HSE06 with spin–orbit coupling gives BiInO4 (P2/c) a Seebeck coefficient S (undoped, DOS scattering, 900 K) of -542 μV/K. HSE06 with spin–orbit coupling predicts that BaLaAuSe2S (Cmcm) has a Seebeck coefficient S (undoped, DOS scattering, 900 K) of -337 μV/K. r2SCAN with spin–orbit coupling gives SnSb2Te4 (R-3m) (remark: The undoped crystal's own electrons and holes change the coefficient by 10 μV/K or more up to 10¹⁸ per cm³ at 300 K, up to 10¹⁹ at 600 K and up to 10²⁰ at 900 K, and the second set's often at heavier doping and lower temperature too. Those values hang on the gap, and on giving electrons and holes the same relaxation time. r2SCAN usually makes a gap too narrow. HSE06 gives these bands a gap of 0.12 eV) a Seebeck coefficient S (undoped, DOS scattering, 300 K) of 15 μV/K, a Seebeck coefficient S (undoped, DOS scattering, 600 K) of 10 μV/K and a Seebeck coefficient S (undoped, DOS scattering, 900 K) of 10 μV/K. r2SCAN with spin–orbit coupling gives Nb5Ga13 (Cmmm) (remark: The undoped crystal's own electrons and holes change the coefficient by 10 μV/K or more up to 10²¹ per cm³ at 300 K, up to 10²¹ at 600 K and up to 10²¹ at 900 K, and the second set's often at heavier doping and lower temperature too. Those values hang on the overlap, and on giving electrons and holes the same relaxation time. HSE06 gives these bands no gap) a Seebeck coefficient S (undoped, DOS scattering, 300 K) of 1 μV/K, a Seebeck coefficient S (undoped, DOS scattering, 600 K) of 1 μV/K and a Seebeck coefficient S (undoped, DOS scattering, 900 K) of 5 μV/K. r2SCAN with spin–orbit coupling gives YCuS2 (P212121) (remark: The undoped crystal's own electrons and holes change the coefficient by 10 μV/K or more up to 10¹⁸ per cm³ at 900 K, and the second set's often at heavier doping and lower temperature too. Those values hang on the gap, and on giving electrons and holes the same relaxation time. r2SCAN usually makes a gap too narrow. HSE06 gives these bands a gap of 2.10 eV) a Seebeck coefficient S (undoped, DOS scattering, 600 K) of -1053 μV/K. HSE06 with spin–orbit coupling predicts that Na2PdC2 (P-3m1) has a Seebeck coefficient S (undoped, DOS scattering, 900 K) of -847 μV/K. r2SCAN with spin–orbit coupling predicts that ZrP2 (Pnma) (remark: The undoped crystal's own electrons and holes change the coefficient by 10 μV/K or more up to 10²¹ per cm³ at 300 K, up to 10²¹ at 600 K and up to 10²¹ at 900 K, and the second set's often at heavier doping and lower temperature too. Those values, of which some even have their sign reversed, hang on the overlap, and on giving electrons and holes the same relaxation time. r2SCAN can close a real gap. HSE06 gives these bands no gap) has a Seebeck coefficient S (undoped, DOS scattering, 300 K) of 10 μV/K. r2SCAN with spin–orbit coupling gives Sb4Se3 (R-3m) (remark: The undoped crystal's own electrons and holes change the coefficient by 10 μV/K or more up to 10²⁰ per cm³ at 300 K, up to 10²⁰ at 600 K and up to 10²⁰ at 900 K, and the second set's often at heavier doping and lower temperature too. Those values, of which some even have their sign reversed, hang on the overlap, and on giving electrons and holes the same relaxation time. r2SCAN can close a real gap. HSE06 gives these bands no gap) a Seebeck coefficient S (undoped, DOS scattering, 300 K) of -2 μV/K, a Seebeck coefficient S (undoped, DOS scattering, 600 K) of -12 μV/K and a Seebeck coefficient S (undoped, DOS scattering, 900 K) of -8 μV/K. HSE06 with spin–orbit coupling gives Cu2CdSiSe2S2 (Fmm2) a Seebeck coefficient S (undoped, DOS scattering, 900 K) of -1024 μV/K. HSE06 with spin–orbit coupling predicts that Mg2Ga2Se5 (P-3m1) has a Seebeck coefficient S (undoped, DOS scattering, 600 K) of -1044 μV/K. r2SCAN with spin–orbit coupling predicts that ordered In1.5Al0.5F3 (Fmmm) (remark: The undoped crystal's own electrons and holes change the coefficient by 10 μV/K or more up to 10¹⁸ per cm³ at 900 K, and the second set's often at heavier doping and lower temperature too. Those values hang on the gap, and on giving electrons and holes the same relaxation time. r2SCAN usually makes a gap too narrow. HSE06 gives these bands a gap of 1.75 eV) has a Seebeck coefficient S (undoped, DOS scattering, 600 K) of -146 μV/K. HSE06 with spin–orbit coupling gives NaZn4As3 (R-3m) a Seebeck coefficient S (undoped, DOS scattering, 300 K) of 787 μV/K. r2SCAN with spin–orbit coupling gives ScInS3 (Cmc2_1) a Seebeck coefficient S (undoped, DOS scattering, 900 K) of 951 μV/K. r2SCAN with spin–orbit coupling predicts that La2AlN3 (C2/c) has a Seebeck coefficient S (undoped, DOS scattering, 900 K) of -954 μV/K. HSE06 with spin–orbit coupling predicts that ZnTe (zinc telluride) (P6_422) has a Seebeck coefficient S (undoped, DOS scattering, 600 K) of -876 μV/K. HSE06 with spin–orbit coupling predicts that LiSrBi (Pnma) has a Seebeck coefficient S (undoped, DOS scattering, 300 K) of 743 μV/K, a Seebeck coefficient S (undoped, DOS scattering, 600 K) of 378 μV/K and a Seebeck coefficient S (undoped, DOS scattering, 900 K) of 264 μV/K.